With r2SCAN+rVV10, we obtain for KIn2NpI6 in R3, no. 146 an ab-plane hole mass of 1.4 mₑ and a hole effective mass along [001] of 3.2 mₑ.
With r2SCAN+rVV10, we obtain for NaAgReCl6 in P-31c an ab-plane hole mass of 3.5 mₑ and a hole effective mass along [001] of 3.1 mₑ.
Calculations on BiSc2SbO8 in Cmmm, no. 65 with DFT-r2SCAN yield an a-axis hole mass m_h,a of 1.6 mₑ, a hole mass along the b-axis of 1.8 mₑ and a hole effective mass along [001] of 2.4 mₑ.
With DFT-r2SCAN, we obtain for ferroelectric LiNbO3 in R3c an ab-plane hole mass of 3.2 mₑ and a hole effective mass along [001] of 5.3 mₑ.
Calculations on BaCdGeSe4 in Ama2, no. 40 with r2SCAN+rVV10 yield a hole mass along the b-axis of 0.63 mₑ, an a-axis hole mass m_h,a of 1.2 mₑ and a hole effective mass along [001] of 1.3 mₑ.
Calculations on Rb2Ag(BF4)F2 in P1, no. 1 with DFT-r2SCAN yield a hole mass along the b-axis of 7.6 mₑ and an a-axis hole mass m_h,a of 24 mₑ.
Calculations on Gd2Cu2O2TeS in P4mm, no. 99 with DFT-r2SCAN yield an ab-plane hole mass of 0.44 mₑ and a hole effective mass along [001] of 3.4 mₑ.
With r2SCAN+U+rVV10, we obtain for Fe(BF4)3 in P6_3/m, no. 176 an ab-plane hole mass of 48 mₑ and a hole effective mass along [001] of 19 mₑ.
Calculations on K2ErPuTe4 in P2/m, no. 10 with r2SCAN+rVV10 yield an effective mass of holes at 3° to the a-axis of 0.33 mₑ, a hole mass along the b-axis of 1.1 mₑ and a hole effective mass m_h* at 3° from the (001) normal of 4.4 mₑ.
With r2SCAN+rVV10, we obtain for C12H12ClN3O5 in P-1, no. 2 a hole effective mass m_h* at 5° to the [01−1] axis of 2.5 mₑ and a hole effective mass m_h* at 9° to the [011] axis of 24 mₑ.
With r2SCAN+rVV10, we obtain for InGeF5 in C2/m a hole mass along the b-axis of 0.90 mₑ, a hole effective mass m_h* at 9° from the (100) normal of 2.2 mₑ and a m_h* (9° from c) of 17 mₑ.
With DFT-r2SCAN, we obtain for hafnium titanate in P-1, no. 2 a m_h* (16° from c) of 1.5 mₑ, a hole effective mass m_h* at 10° from the (100) normal of 2.9 mₑ and an effective hole mass at 14 degrees from the direction perpendicular to the a–c plane of 4.1 mₑ.
Calculations on Sr2CoReO6 in P2_1/c, no. 14 with r2SCAN+U yield a hole mass along the b-axis of 1.1 mₑ, an effective mass of holes at 17° to the a-axis of 1.7 mₑ and a hole effective mass m_h* at 17° from the (001) normal of 4.3 mₑ.
With r2SCAN+U, we obtain for FeSb4O12 in P1 an effective hole mass at 22 degrees from the direction perpendicular to the a–c plane of 5.8 mₑ, a hole effective mass m_h* at 15° to the [111] axis of 14 mₑ and a hole effective mass m_h* at 9° to the [10−1] axis of 27 mₑ.
With r2SCAN+U+rVV10, we obtain for Rb2MoIBr5 in I4mm, no. 107 an ab-plane hole mass of 2.0 mₑ and a hole effective mass along [001] of 0.94 mₑ.
With r2SCAN+rVV10, we obtain for 3R-molybdenum sulfide selenide an ab-plane hole mass of 0.76 mₑ and a hole effective mass along [001] of 1.1 mₑ.
With DFT-r2SCAN, we obtain for Ca2TaN3 in Cmc21 a hole effective mass along [001] of 2.6 mₑ, an a-axis hole mass m_h,a of 5.1 mₑ and a hole mass along the b-axis of 9.7 mₑ.
Calculations on RbGa3(SeO3)2F6 in P6_3mc, no. 186 with DFT-r2SCAN yield an ab-plane hole mass of 10 mₑ.
Calculations on MgCdSe2 in Pmc2_1, no. 26 with r2SCAN+rVV10 yield an a-axis hole mass m_h,a of 1.0 mₑ, a hole effective mass along [001] of 1.8 mₑ and a hole mass along the b-axis of 1.9 mₑ.
With DFT-r2SCAN, we obtain for SmZn3P3 in P6_3/mmc, no. 194 an ab-plane hole mass of 0.36 mₑ and a hole effective mass along [001] of 0.71 mₑ.
With DFT-r2SCAN, we obtain for CeCuOS in P4/nmm, no. 129 an ab-plane hole mass of 9.8 mₑ and a hole effective mass along [001] of 13 mₑ.
With DFT-r2SCAN, we obtain for Eu3Y(PO4)4 in Cm, no. 8 a hole effective mass m_h* at 6° to the [10−1] axis of 18 mₑ and a hole effective mass m_h* at 6° to the [101] axis of 38 mₑ.
Calculations on K5TaO5 in C2/c, no. 15 with DFT-r2SCAN yield a hole effective mass m_h* at 15° to the [10−1] axis of 8.3 mₑ.
With DFT-r2SCAN, we obtain for Rb3K2IO6 in C2/m, no. 12 a hole effective mass m_h* at 4° to the [101] axis of 5.3 mₑ, a hole effective mass m_h* at 4° to the [10−1] axis of 11 mₑ and a hole mass along the b-axis of 37 mₑ.